At the GGA-PBE level, CsCl-type HfRu (remark: without LO-TO splitting) shows a maximum zone-center phonon frequency (no LO-TO splitting) of 163 cm⁻¹. At the r²SCAN level, orthorhombic AuAg9In2 intermetallic (space group #65) (+1.6% strain along [100], no Poisson relaxation) shows an average nearest-neighbor distance of 2.920 Å, a shortest In nearest-neighbour distance of 2.919 Å and a largest In–ligand distance in the first coordination shell of 3.009 Å. According to HSE06@PBE, monoclinic lithium tantalum niobium oxide (Li2TaNbO6) (space group #5) (uniaxial [010] strain of +2.4%) has a calculated E_gap of 5.74 eV. At the DFT-LDA level, Mn2FeCo (space group Pmmm) (+1.5% biaxial strain in the (001) plane) shows a calculated E_gap of 0.00 eV. At the GGA-PBEsol level, indium(III) phosphide (uniaxial [001] strain of +0.8%) shows a strain energy per atom of 0.291 meV atom⁻¹ and a σ_uniaxial (tensile > 0) of 0.463 GPa. According to GGA-PBE, monoclinic AlB5P6 (space group #8) has a ΔE_f of -0.29 eV per atom. According to r²SCAN+rVV10, trigonal AsAl3B2N6 (space group #156) (remark: doubtful) has an electronic density of states near the Fermi level (within about 0.4 eV) of 0.229 states/eV per atom. According to GFN1-xTB (tight binding), tetragonal Si3Sn (space group #115) has a Hill shear modulus of 32.25 GPa, a Hill Young's modulus E_H of 85.32 GPa, an elastic constant C11 of 126.4 GPa, an elastic constant C12 of 46.11 GPa, an elastic constant C13 of 65.28 GPa and an elastic constant C33 of 117.2 GPa. At the GLLB-SC level, monoclinic Ga3AlPAs3 (space group #8) (biaxially strained by +0.8% in the (010) plane) shows a hole conductivity effective mass (directional harmonic mean) of 0.198 mₑ. According to DFT-LDA, trigonal SnReS2Se2 (space group #156) has an electronic density of states near the Fermi level (within about 0.4 eV) of 0.495 states/eV per atom. According to PBE+U, tetragonal gadolinium ruthenium boride (GdRu4B4) (space group #86) has a maximum site-projected spin moment of 6.890 μB. According to GGA-PBE, tetragonal lithium lead tungsten oxide (Li2PbWO6) (space group #83) has a calculated minimum direct energy gap of 0.480 eV. At the SevenNet-l3i5+D3(BJ) (machine-learned potential) level, trigonal gallium aluminum nitride (GaAlN2) (space group #156) (uniaxial [0001] strain of -1%) shows a mean atomic volume of 10.9 Å3/atom. According to DFT-LDA, monoclinic zirconium(IV) chloride (space group #13) (-3% strain along [100], no Poisson relaxation) (remark: doubtful) has a hole conductivity effective mass (directional harmonic mean) of 1.610 mₑ. According to LAK, tetragonal barium zirconium tin oxide (Ba2ZrSnO6) (space group #123) (biaxially strained by +2.4% in the (110) plane) has a mean atomic volume of 15.3 Å3/atom. According to DFT-LDA, trigonal tin silicide (SnSi11) (space group #156) has an electronic density of states near the Fermi level (within about 0.4 eV) of 0.077 states/eV per atom.